DFT results

Crystal, Case, Functional, Remark, Change in adsorption energy from the clean surface (positive if weaker) [eV]
CH2 adsorbed on Ir(111) with a precoverage of 2.9 CH2CHCH2 nm⁻², 1.03 nm² of surface per periodic cell, r2SCAN+rVV10//rev-vdW-DF2, the same calculation in rev-vdW-DF2 missed its lab check on clean surfaces; an adsorbed state may be short-lived, 0.03